Computed values

crystal	space group	case	theory	lowest optical phonon at Γ (negative if imaginary) by r2SCAN [cm⁻¹]	highest phonon at Γ without the LO shift by r2SCAN [cm⁻¹]	lowest phonon among the waves that double the cell (negative if imaginary) by r2SCAN [cm⁻¹]	most imaginary phonon (negative, or 0 if there is none) by r2SCAN [cm⁻¹]	top of the phonon spectrum by r2SCAN [cm⁻¹]	mean phonon frequency by r2SCAN [cm⁻¹]
Sc3ZnO	Pm-3m	-	r2SCAN, harmonic	144	506	32	0	506	242
MgTa2O6	P42/mnm	-	r2SCAN, harmonic	25	891	21	0	891	380
ScNi4Zn8	I4/mmm	element: Sc	r2SCAN, harmonic	63	307	59	0	327	164
orthorhombic PdGe	-	element: Pd	r2SCAN, harmonic	85	236	57	0	236	146
rock-salt TaC	Fm-3m	-	r2SCAN, harmonic	541	541	75	0	676	370
NdZnSbO	P4/nmm	element: Zn	r2SCAN, harmonic	54	441	20	0	515	184
HfZr3C2	R-3m	-	r2SCAN, harmonic	134	627	67	0	628	300
ReAl12	Im-3	-	r2SCAN, harmonic	159	405	93	0	405	244